First-principles data

| Formula | Space group | Case | Functional | Result |
|---|---|---|---|---|
| TiTa₅Al₂ | #115 | same cell size and shape as TiMo₅Al₂ | r²SCAN | D(E) averaged from about 0.2 eV below to about 0.2 eV above EF 1.141 states/eV per atom |
| NbVBr₆ | #225 | - | GGA-PBEsol | V/N 32.7 Å3/atom |
| ordered Pb₃Ge₁.₅Si₂.₅ | #160 | - | PET-OMAD-S (machine-learned potential) | E_f 0.33 eV/atom |
| Hf₄ZrTi₃O₄ | #8 | (010) in-plane biaxial strain of +1.6% | MACE-MPA-0 (machine-learned potential) | V/N 14.6 Å3/atom |
| C₅H₅Br₂N | #29 | - | HSE06+D3(BJ) | theoretical band gap 3.61 eV |
| Ti₄MoGeSi₂ | #44 | - | HSE | theoretical band gap 0.00 eV |
| perfluoronaphthalene (C₁₀F₈) | - | +1.6% [010] uniaxial strain | HISS | theoretical band gap 4.29 eV |
| lead dioxide | #141 | (100) in-plane biaxial strain of +1% | MACE-MPA-0 (machine-learned potential) | strain energy per atom 1.592 meV atom⁻¹; mean biaxial stress (tension positive) 1.480 GPa |